Calculated properties

Li2IrGe in F-43m by r2SCAN meta-GGA => density ρ 8.94 g/cm^3, atomization energy per atom 4.00 eV atom⁻¹, D(EF) 0.33 per eV per atom
Na2TlSbSe3 in P2_13 by r2SCAN+rVV10 => density ρ 5.17 g/cm^3, atomization energy per atom 2.96 eV atom⁻¹
Mg2TaN3 in Cc by r2SCAN+rVV10 => density ρ 7.28 g/cm^3, energy above the lowest-energy combination of other phases 10 meV per atom, atomization energy per atom 5.76 eV atom⁻¹
half-Heusler ZrRuSb by r2SCAN meta-GGA => density ρ 8.29 g/cm^3, energy above the lowest-energy combination of other phases 60 meV per atom, atomization energy per atom 5.51 eV atom⁻¹, D(EF) 1.32 per eV per atom